At the PET-OMat-S (machine-learned potential) level, MgAg2GeS4 (I-4) shows an atomic volume of 22.9 Å³/atom.

At the PET-OMat-S (machine-learned potential) level, tetragonal Ni4 Rh1 (I4/mmm, tetragonal) shows an atomic volume of 11.5 Å³/atom.

According to MACE-MPA-0 (machine-learned potential), Cu5O8 (F-43m) has an atomic volume of 10.9 Å³/atom.

According to HSE06+D3, triclinic H1 Hg1 I1 (P1, triclinic) has an atomic volume of 30.7 Å³/atom.

At the PET-MAD-S 1.6 (machine-learned potential) level, orthorhombic Ag1 Cu3 In3 Sn1 (Pmm2, orthorhombic) shows an atomic volume of 18.5 Å³/atom.

According to SevenNet-0 (machine-learned potential), La4Fe4Si3Ge5 (Cm) has an atomic volume of 19.0 Å³/atom.

According to PBEsol, monoclinic ordered Zr1.5Ti0.5CoGe (Pm, monoclinic) has an atomic volume of 16.5 Å³/atom.

According to PET-OMat-S (machine-learned potential), tetragonal In3 Ti2 (P4/m, tetragonal) has an atomic volume of 20.1 Å³/atom.